Simulation summary

F_O-Si_Hf in HfSiO₄ (hafnium silicate) (space group I4₁/amd, No. 141) (spin-1/2 center with charge +2 and roughly C1 symmetry) was studied in r2SCAN on HSE06 geometries, where its summed spin population Σρ(F) equals 0.00 electrons, its summed spin population Σρ(Hf) equals -0.01 electrons, its summed spin population Σρ(O) equals 1.04 electrons and its summed spin population Σρ(Si) equals -0.02 electrons.
Within PBEsol on HSE06 geometries, In_Ga-Fᵢ in wurtzite gallium nitride (space group P6₃mc, No. 186) (spin-1/2 center with charge 0 and roughly C1 symmetry) (remark: this charge is never the stable one) is found to have a summed spin population Σρ(F) of 0.08 electrons, a summed spin population Σρ(Ga) of 0.01 electrons, a summed spin population Σρ(In) of 0.00 electrons and a summed spin population Σρ(N) of 0.91 electrons.
F_O-N_O in m-zirconia (S = 1/2 center of charge +1 and roughly C1 symmetry, on one O site coordinated by 3 Zr at 2.09 Å on average and another by 3 Zr at 2.09 Å on average) was studied in hybrid DFT (HSE06) (remark: this charge is never the stable one), where its summed spin population Σρ(F) equals 0.00 electrons, its summed spin population Σρ(N) equals 0.85 electrons, its summed spin population Σρ(O) equals 0.15 electrons and its summed spin population Σρ(Zr) equals -0.01 electrons.
Within hybrid DFT (HSE06), F_O-Sc_Hf in o-hafnium oxide (space group Pca2₁, No. 29) (net charge +1, electron spin 1/2, host O site with 3 bonds to Hf averaging 2.10 Å, symmetry close to C1) (remark: a lower, rearranged state exists; the electron may be partly the host's own) is found to have a summed spin population Σρ(F) of 0.00 electrons, a summed spin population Σρ(Hf) of -0.03 electrons, a summed spin population Σρ(O) of 1.04 electrons and a summed spin population Σρ(Sc) of -0.01 electrons.